| crystal | case | method | remark | result |
|---|---|---|---|---|
| Cu(111) (clean surface) | reaction Ru(C6H6)(chd) → C12H13Ru* + H* (by C-H scission; Ru(C6H6)(chd) = (benzene)(1,3-cyclohexadiene)ruthenium) at a full inhibitor layer of aniline (bound by aniline → C6H6N* + ½ H2; 5.4 per nm²), less one molecule per cell,, 1.48 nm² cell, gas at 10 Pa | transition-state theory on optB88-vdW//r²SCAN+rVV10 | not checked against measurements; a higher saddle may lie on the way; a surface atom is drawn up, over an unknown barrier; an unconfirmed saddle; assumes that the H is carried off; with estimated vibrations | log10(net TOF / s⁻¹) at 150 °C, without competing reactions -32.0; log10(net TOF / s⁻¹) at 250 °C, without competing reactions -26.0; log10(net TOF / s⁻¹) at 350 °C, without competing reactions -21.9 |
| bare C54 TiSi₂(001) surface | reaction Hf(NMe2)4 → Hf(NMe2)3* + NMe2* (Hf(NMe2)4 = tetrakis(dimethylamido)hafnium) at a full inhibitor layer of acetic acid (bound by AcOH → C2H3O2* + H*; 3.2 per nm²), less one molecule per cell,, 1.57 nm² cell, gas at 10 Pa | transition-state theory on optB88-vdW//r²SCAN+rVV10 | not checked against measurements; a higher saddle may lie on the way; no saddle was found; the product can fall back, so it assumes a further step that takes 1 s; the products lie above the transition state; the slab has a lower form; with estimated vibrations | log10(net TOF / s⁻¹) at 150 °C, without competing reactions -24.9; log10(net TOF / s⁻¹) at 250 °C, without competing reactions -19.9 |
| clean (100) surface of TiN | reaction MoO2Cl2 → MoO2Cl2* (between the inhibitors) at a full inhibitor layer of isopropanol (bound by iPrOH → C3H7O* + ½ H2; 5.0 per nm²), less one molecule per cell,, 1.78 nm² cell, gas at 10 Pa | transition-state theory on r²SCAN+rVV10 | not checked against measurements; a lower path may exist; from a constrained structure, not a true saddle; the top may be a constrained point on the way into the layer; with estimated vibrations | log10(net TOF / s⁻¹) at 250 °C, without competing reactions 2.6; log10(net TOF / s⁻¹) at 400 °C, without competing reactions 4.1; log10(net TOF / s⁻¹) at 550 °C, without competing reactions 3.8 |
| a-Al₂O₃ with a surface OH coverage of 7.2 per nm² | reaction O-[C4H12NSi]* + HfCl4 → O-HfCl3* + [C4H12NSi]Cl at a full inhibitor layer of bis(dimethylamino)dimethylsilane (bound by SiMe2(NMe2)2 + H* → SiC4H12N* + C2H7N; 1.8 per nm²), 1.11 nm² cell, gas at 10 Pa | transition-state theory on HSE06-D3(BJ)//r²SCAN+rVV10 | not checked against measurements; an unconfirmed saddle; one patch of a glass that a learned potential made; the separated products may be too high; the slab has a lower form; with estimated vibrations | log10(net TOF / s⁻¹) at 350 °C, without competing reactions -5.3 |
| a-HfO₂ with a surface OH coverage of 6.7 per nm² | reaction Mo(NMe2)4 → Mo(NMe2)3* + NMe2* (Mo(NMe2)4 = tetrakis(dimethylamido)molybdenum), 1.19 nm² cell, gas at 10 Pa | transition-state theory on HSE06-D3(BJ)//r²SCAN+rVV10 | r2SCAN+rVV10 missed its lab check on sticking probabilities; a lower path may exist; a spin crossing wasn't calculated; a structure isn't fully relaxed; crowded by its periodic images; one patch of a glass that a learned potential made; other bonds change too; the path was followed in a higher electronic state; the product can fall back, so it assumes a further step that takes 1 s; with estimated vibrations | log10(net TOF / s⁻¹) at 150 °C, without competing reactions -17.5; log10(net TOF / s⁻¹) at 250 °C, without competing reactions -17.8; log10(net TOF / s⁻¹) at 350 °C, without competing reactions -18.1; log10(net TOF / s⁻¹) at 450 °C, without competing reactions -18.2 |
| La₂O₃(0001) (hexagonal, hydroxylated, 10.0 OH/nm²) | reaction Ru(tmm)(CO)3 → RuC7H6O3* (in which the surface's O-H bond parts; Ru(tmm)(CO)3 = tricarbonyl(trimethylenemethane)ruthenium) at a full inhibitor layer of butanethiol (bound by BuSH + OH* → C4H9S* + H2O; 5.8 per nm²), less one molecule per cell,, 1.20 nm² cell, gas at 10 Pa | transition-state theory on optB88-vdW//r²SCAN+rVV10 | not checked against measurements; a higher saddle may lie on the way; an unconfirmed saddle; other bonds change too; the product can fall back, so it assumes a further step that takes 1 s; the slab has a lower form; the surface has many forms, and lower ones may exist; with estimated vibrations | log10(net TOF / s⁻¹) at 150 °C, without competing reactions -31.6; log10(net TOF / s⁻¹) at 250 °C, without competing reactions -28.5; log10(net TOF / s⁻¹) at 350 °C, without competing reactions -26.3 |
| OH-terminated wz-CoO(0001), 5.7 bridge-bonded OH per nm², a model for cobalt's native oxide | reaction O-H* + Hf(NMe2)4 → O-Hf(NMe2)3* + HNMe2 (Hf(NMe2)4 = tetrakis(dimethylamido)hafnium) at a full inhibitor layer of butylphosphonic acid (bound by BuPO3H2 → PC4H10O3* + H*; 2.8 per nm²), 1.40 nm² cell, gas at 10 Pa | transition-state theory on r²SCAN+rVV10 | not checked against measurements; a product has no bond to the surface, and might desorb; a surface atom is drawn up, over an unknown barrier; an unconfirmed saddle; other bonds change too; the true top may be higher; with estimated vibrations | log10(net TOF / s⁻¹) at 150 °C, without competing reactions 4.1; log10(net TOF / s⁻¹) at 250 °C, without competing reactions 3.1; log10(net TOF / s⁻¹) at 350 °C, without competing reactions 1.8 |
| H/Si₀.₅Ge₀.₅(100)-(2×1) (two H per dimer, one on each atom) | reaction Ge-H* + Si3H8 → Ge-SiH(SiH3)2* + H2, 1.22 nm² cell, gas at 10 Pa | transition-state theory on HSE06-D3(BJ)//r²SCAN+rVV10 | r2SCAN+rVV10 missed its lab check on sticking probabilities; one random arrangement of the alloy | log10(net TOF / s⁻¹) at 150 °C, without competing reactions -14.9; log10(net TOF / s⁻¹) at 250 °C, without competing reactions -12.1; log10(net TOF / s⁻¹) at 350 °C, without competing reactions -10.2; log10(net TOF / s⁻¹) at 450 °C, without competing reactions -8.7 |
| bare Ir(111) | reaction HfCl4 → HfCl3* + Cl* at a full inhibitor layer of (dimethylamino)trimethylsilane (bound by SiMe3(NMe2) → SiC5H14N* + ½ H2; 1.9 per nm²), less one molecule per cell,, 1.59 nm² cell, gas at 10 Pa | transition-state theory on optB88-vdW//r²SCAN+rVV10 | not checked against measurements; the product can fall back, so it assumes a further step that takes 1 s; with estimated vibrations | log10(net TOF / s⁻¹) at 150 °C, without competing reactions -2.8; log10(net TOF / s⁻¹) at 250 °C, without competing reactions -2.2; log10(net TOF / s⁻¹) at 350 °C, without competing reactions -1.7 |
| amorphous WO₃ slab with a surface OH density of 4.1 per nm², modeling the native oxide on tungsten | reaction MoCl5 → MoCl4* + Cl* at a full inhibitor layer of 3-hexyne (bound by hexyne + H* → C6H11*; 2.7 per nm²), less one molecule per cell,, 1.46 nm² cell, gas at 10 Pa | transition-state theory on rev-vdW-DF2//r²SCAN+rVV10 | not checked against measurements; one patch of a glass that a learned potential made; the product can fall back, so it assumes a further step that takes 1 s; with estimated vibrations | log10(net TOF / s⁻¹) at 250 °C, without competing reactions -5.8; log10(net TOF / s⁻¹) at 400 °C, without competing reactions -7.5; log10(net TOF / s⁻¹) at 550 °C, without competing reactions -8.6 |
| Ru(0001) (clean surface) | reaction MoO2Cl2 → MoOCl2* + O* at a full inhibitor layer of butanal (bound by butanal → C4H7O* + ½ H2; 3.8 per nm²), 1.57 nm² cell, gas at 10 Pa | transition-state theory on r²SCAN+rVV10 | not checked against measurements; a higher saddle may lie on the way; an unconfirmed saddle; the inhibitors move aside, over an unknown barrier; the product can fall back, so it assumes a further step that takes 1 s; with estimated vibrations | log10(net TOF / s⁻¹) at 250 °C, without competing reactions -1.0; log10(net TOF / s⁻¹) at 400 °C, without competing reactions -3.4; log10(net TOF / s⁻¹) at 550 °C, without competing reactions -5.2 |
| a-SiO₂ with a surface OH coverage of 4.1 per nm² | reaction O-H* + Ru(tmm)(CO)3 → O-Ru(CO)3(tmm·H)* (Ru(tmm)(CO)3 = tricarbonyl(trimethylenemethane)ruthenium) at a full inhibitor layer of (dimethylamino)dimethyl(3,3,3-trifluoropropyl)silane (bound by SiMe2(C2H4CF3)(NMe2) + H* → SiC5H10F3* + C2H7N; 2.1 per nm²), less one molecule per cell,, 1.45 nm² cell, gas at 10 Pa | transition-state theory on rev-vdW-DF2//r²SCAN+rVV10 | not checked against measurements; one patch of a glass that a learned potential made; the product can fall back, so it assumes a further step that takes 1 s; the slab has a lower form; with estimated vibrations | log10(net TOF / s⁻¹) at 150 °C, without competing reactions -10.4; log10(net TOF / s⁻¹) at 250 °C, without competing reactions -11.0; log10(net TOF / s⁻¹) at 350 °C, without competing reactions -11.6 |